Computed values

With r2SCAN+rVV10, we obtain for Ca<sub>3</sub>GaP (space group Pnma) an absorption of a small sphere in water (400 to 700 nm) of 25 μm²/μm³ and an absorption of a small sphere in water (700 to 1350 nm) of 8.8 μm²/μm³.
With r²SCAN, we obtain for BaNi2Ga3 (space group Cmcm) a shear modulus of 50.5 GPa, a Young's modulus of 128 GPa, a Poisson ratio of 0.27, a density of 7.26 g/cm³, a hydrostatic bulk modulus of 90.7 GPa and a universal anisotropy index of 0.24.
Calculations on ThAs (thorium monoarsenide) (space group Fm-3m) with r2SCAN+rVV10 yield an interband ε2 (0.5 eV) of 18, an interband ε2 (0.75 eV) of 8.3, an interband ε2 (1 eV) of 4.0, an interband ε2 (1.25 eV) of 2.4, an interband ε2 (1.5 eV) of 2.4 and an interband ε2 (2 eV) of 3.5.
Calculations on Cu<sub>2</sub>HgI<sub>4</sub> (copper mercury iodide) (space group P-42m) with r2SCAN+rVV10 yield a formation energy of -0.24 eV per atom.